Simulation summary

V₆AlSn (Pm3̄, #200), cadmium at the aluminum position (Cd_Al), 1 in every 4 substituted
functional: r2SCAN
mean density of states in a window of roughly ±0.4 eV centred on E_F: 1.271 states/eV per atom

Mg₄Co (I4/m, #87)
functional: PBEsol
mean density of states in a window of roughly ±0.4 eV centred on E_F: 0.556 states/eV per atom

Ta₄MoSe₁₀ (Cm, #8)
functional: r2SCAN
mean density of states in a window of roughly ±0.4 eV centred on E_F: 0.520 states/eV per atom

Pt₄Zn₃Au (Fmm2, #42)
functional: r2SCAN+SOC
mean density of states in a window of roughly ±0.4 eV centred on E_F: 0.393 states/eV per atom
PtZn–PtAu mixing energy (Pmmn endmembers as reference): 4.588 meV/atom

Na3VBr6 (C2)
functional: PBEsol
mean density of states in a window of roughly ±0.4 eV centred on E_F: 0.409 states/eV per atom
spin polarization near the Fermi level: 100 %
largest local spin magnetic moment μ_spin: 1.888 μ_B

La₂Rh₄AgAs₃ (P4̄m2, #115), neutral vacancy on the rhodium sublattice (VRh) (site 2 of 3), 30-atom supercell
functional: SCAN+rVV10
mean density of states in a window of roughly ±0.4 eV centred on E_F: 0.519 states/eV per atom

Ti₃Sn (Pm3̄m, #221), manganese at the titanium position (MnTi), 1 in every 24 substituted
functional: r2SCAN
remark: doubtful: the cells may be in different spin or electronic states, so their differences needn't come from the stated change
mean density of states in a window of roughly ±0.4 eV centred on E_F: 1.011 states/eV per atom
spin polarization near the Fermi level: 0.18 %
total spin magnetic moment of the cell: 2.216 μ_B

CrTiWN₃ (P3m1, #156)
functional: vdW-DF2
mean density of states in a window of roughly ±0.4 eV centred on E_F: 0.559 states/eV per atom

RuCu₃Al₈ (Pm3̄m, #221), lithium at the copper position (LiCu), 1 in every 6 substituted
functional: rev-vdW-DF2
mean density of states in a window of roughly ±0.4 eV centred on E_F: 0.414 states/eV per atom

Ni6Si7Ge (Pm)
functional: PBEsol
mean density of states in a window of roughly ±0.4 eV centred on E_F: 0.323 states/eV per atom
Ni₃Si₄–Ni₃Ge₄ mixing energy (R3̄m endmembers as reference): 16.84 meV/atom

CaLa₅S₈ (I4̄, #82), gadolinium at the lanthanum position (GdLa) (site 1 of 2), 1 in every 10 substituted
functional: PBEsol+U
mean density of states in a window of roughly ±0.4 eV centred on E_F: 0.499 states/eV per atom
spin polarization near the Fermi level: 4.45 %
total spin magnetic moment of the cell: 7.501 μ_B
largest local spin magnetic moment μ_spin: 6.934 μ_B

Ir₈Pt (I4/mmm, #139)
functional: r2SCAN
mean density of states in a window of roughly ±0.4 eV centred on E_F: 0.971 states/eV per atom

IrRh2Ni2Al5 (R3m), Si substituting for Al (next to 1 Ir, 1 Ni and 6 Rh), 5% Si
functional: r2SCAN
mean density of states in a window of roughly ±0.4 eV centred on E_F: 0.386 states/eV per atom

Hf₄CuSi (P4/mcc, #124), niobium at the hafnium position (NbHf), 1 in every 16 substituted
functional: LDA
mean density of states in a window of roughly ±0.4 eV centred on E_F: 0.933 states/eV per atom

Ni11AsSi4 (Amm2), close pair
functional: HSE06
mean density of states in a window of roughly ±0.4 eV centred on E_F: 0.441 states/eV per atom

Hf3TaNb3C7 (Cm), neutral Hf vacancy (site 3 of 3), 42-atom cell
functional: M06-SX
mean density of states in a window of roughly ±0.4 eV centred on E_F: 0.165 states/eV per atom

Bi3Te2Se2 (C2/m), Br substituting for Se, 25% Br
functional: LDA
mean density of states in a window of roughly ±0.4 eV centred on E_F: 0.423 states/eV per atom

FeCoSi (P6̄2m, #189)
functional: AM05
mean density of states in a window of roughly ±0.4 eV centred on E_F: 0.949 states/eV per atom
spin polarization near the Fermi level: -54.52 %
largest local spin magnetic moment μ_spin: 2.279 μ_B

Hf₃PtS₄Te₄ (P2/m, #10), neutral native sulfur interstitial (Sᵢ), 24-atom supercell
functional: rVV10
mean density of states in a window of roughly ±0.4 eV centred on E_F: 0.269 states/eV per atom

Pd₃Au₃Ag₃In₅Sn (R3, #146)
functional: PBEsol
mean density of states in a window of roughly ±0.4 eV centred on E_F: 0.360 states/eV per atom

Ti₆PdIn (Pm3̄, #200)
functional: HSE06
mean density of states in a window of roughly ±0.4 eV centred on E_F: 0.710 states/eV per atom

A15 Mo3Al (Pm-3n), Si substituting for Al, 1 in 8
functional: r2SCAN
mean density of states in a window of roughly ±0.4 eV centred on E_F: 0.439 states/eV per atom

cubic Laves phase LaAl2 (Fd-3m), Pb substituting for Al, 1 in 32
functional: PBEsol
mean density of states in a window of roughly ±0.4 eV centred on E_F: 0.582 states/eV per atom

B2 NiMn (Pm3̄m, #221), indium at the manganese position (InMn), 1 in every 16 substituted
functional: r2SCAN
mean density of states in a window of roughly ±0.4 eV centred on E_F: 0.490 states/eV per atom
spin polarization near the Fermi level: -38.36 %
total spin magnetic moment of the cell: 72.18 μ_B
largest local spin magnetic moment μ_spin: 3.889 μ_B